Simulation summary

r2SCAN with semicore states run on non-crystalline Ga-Zn oxide of metal composition Ga:Zn = 5:1, O atom (bonded to 2 Ga and 1 Zn at 1.84 to 1.98 Å), undefected host, quenched structure no. 7 (remark: such values missed their lab check; a learned potential made the glass) finished: ¹⁷O NMR quadrupolar coupling parameter C_Q = 5.51 MHz
HSE06 on r2SCAN geometries run on amorphous oxide with a metal composition of In:Ga:Zn = 5:1:3, O atom (bonded to 2 In and 1 Zn; 3.19 Å from the defect) at an O vacancy holding one H (charge +1; as H on metal; the missing O was bonded to 2 In and 2 Zn; nearest metals Zn at 1.8 Å, In at 2.2 Å, In at 2.2 Å, Zn at 2.9 Å and Zn at 3.5 Å) (remark: such values missed their lab check; a learned potential made the glass) finished: ¹⁷O NMR quadrupolar coupling parameter C_Q = 5.45 MHz
HSE06 on r2SCAN geometries run on amorphous oxide with a metal composition of In:Ga:Zn = 1:2:1, O atom (bonded to 1 In and 2 Ga; 2.91 Å from the defect) at an O vacancy (charge +2; the missing O was bonded to 2 Ga and 2 Zn; nearest metals Ga at 2.1 Å, Zn at 2.2 Å, Zn at 2.5 Å, Ga at 2.6 Å and Ga at 3.4 Å) (remark: such values missed their lab check; a learned potential made the glass) finished: ¹⁷O NMR quadrupolar coupling parameter C_Q = 5.15 MHz
r2SCAN run on amorphous oxide with a metal composition of In:Ga:Zn = 3:1:1, O atom (bonded to 4 In; 2.65 Å from the defect) at interstitial H (charge -1; as H on metal; nearest metals In at 1.8 Å, In at 2.2 Å, In at 2.8 Å, Ga at 3.6 Å and In at 3.6 Å) (remark: such values missed their lab check; a learned potential made the glass; the structure isn't a minimum in HSE06; usually not the lowest form at this charge; includes a lasting rearrangement of the glass) finished: ¹⁷O NMR quadrupolar coupling parameter C_Q = -1.37 MHz, electric field gradient asymmetry parameter = 0.39
r2SCAN run on reduced-density amorphous InGaZnO4 (ρ = 4.75 g cm⁻³), O atom (bonded to 3 In and 1 Ga; 3.82 Å from the defect) at interstitial H (charge +1; as a hydroxyl; nearest metals Ga at 2.4 Å, Zn at 2.6 Å, In at 2.7 Å, Ga at 3.2 Å and Zn at 3.3 Å) (remark: such values missed their lab check; a learned potential made the glass; includes a lasting rearrangement of the glass) finished: ¹⁷O NMR quadrupolar coupling parameter C_Q = -3.54 MHz, electric field gradient asymmetry parameter = 0.18
LAK on r2SCAN geometries run on amorphous oxide with a metal composition of In:Ga:Zn = 3:1:2, O atom (bonded to 3 In and 1 Zn; 2.56 Å from the defect) at interstitial H (charge +1; as a hydroxyl; nearest metals Zn at 2.4 Å, In at 2.5 Å, Zn at 2.7 Å, In at 2.8 Å and Ga at 2.8 Å) (remark: such values missed their lab check; a learned potential made the glass) finished: ¹⁷O NMR quadrupolar coupling parameter C_Q = -1.96 MHz
LAK on r2SCAN geometries run on amorphous oxide with a metal composition of In:Ga:Zn = 2:1:2, O atom (bonded to 2 In and 1 Zn; 2.71 Å from the defect) at an O vacancy (charge 0; the missing O was bonded to 3 In and 1 Zn; nearest metals In at 1.7 Å, Zn at 1.8 Å, In at 2.1 Å, In at 2.6 Å and Zn at 3.5 Å) (remark: such values missed their lab check; a learned potential made the glass) finished: ¹⁷O NMR quadrupolar coupling parameter C_Q = 5.15 MHz
r2SCAN run on non-crystalline In-Ga oxide of metal composition In:Ga = 1:1, O atom (bonded to 1 In and 2 Ga; 3.97 Å from the defect) at interstitial H (charge +1; as a hydroxyl; nearest metals Ga at 2.3 Å, Ga at 2.5 Å, In at 2.7 Å, In at 2.8 Å and Ga at 3.3 Å) (remark: such values missed their lab check; a learned potential made the glass; includes a lasting rearrangement of the glass) finished: ¹⁷O NMR quadrupolar coupling parameter C_Q = 5.42 MHz, electric field gradient asymmetry parameter = 0.37
LAK on r2SCAN geometries run on In2O3 with an amorphous structure, O atom (bonded to 3 In; 3.19 Å from the defect) at an O vacancy with one H 2.8 Å away (charge -1; as H on metal; the missing O was bonded to 4 In; the metals nearest to the vacant site are In at 1.8 Å, In at 2.1 Å, In at 2.1 Å, In at 2.6 Å and In at 3.7 Å) (remark: such values missed their lab check; a learned potential made the glass; it may ionize in a larger cell; metals trap two of the electrons, and in HSE06 such forms are almost never as stable as charge +1) finished: ¹⁷O NMR quadrupolar coupling parameter C_Q = 4.95 MHz
r2SCAN with semicore states run on amorphous Ga-Zn oxide (Ga:Zn = 1:1), O atom (bonded to 2 Ga and 1 Zn at 1.81 to 1.93 Å), defect-free, quenched sample 6 (remark: such values missed their lab check; a learned potential made the glass) finished: ¹⁷O NMR quadrupolar coupling parameter C_Q = 4.80 MHz
r2SCAN run on amorphous In-Zn oxide (In:Zn = 2:1), O atom (bonded to 4 In; 2.99 Å from the defect) at an O vacancy (charge +2; the missing O was bonded to 4 In and 1 Zn; nearest metals Zn at 2.3 Å, In at 2.4 Å, In at 2.4 Å, In at 2.5 Å and In at 2.8 Å) (remark: such values missed their lab check; a learned potential made the glass; includes a lasting rearrangement of the glass) finished: ¹⁷O NMR quadrupolar coupling parameter C_Q = 3.52 MHz, electric field gradient asymmetry parameter = 0.72
HSE06 on r2SCAN geometries run on amorphous oxide with a metal composition of In:Ga:Zn = 1:3:6, O atom (bonded to 4 Zn; 3.94 Å from the defect) at an O vacancy (charge +2; the missing O was bonded to 1 Ga and 3 Zn; nearest metals Zn at 2.2 Å, Ga at 2.3 Å, Zn at 2.5 Å, Zn at 2.6 Å and Ga at 3.1 Å) (remark: such values missed their lab check; a learned potential made the glass; includes a lasting rearrangement of the glass; the sign means little, as η is near 1) finished: ¹⁷O NMR quadrupolar coupling parameter C_Q = 1.74 MHz